- Zr4CN3 (space group Pm-3m): DFT (PBE) (remark: doubtful: it includes the strain energy of another functional's geometry) alloy formation enthalpy from the Fm-3m parent compounds ZrN and ZrC -29.03 meV atom⁻¹
- Zr3CN2 (space group Immm): LAK (remark: doubtful: it includes the strain energy of another functional's geometry) alloy formation enthalpy from the Fm-3m parent compounds ZrN and ZrC -59.74 meV atom⁻¹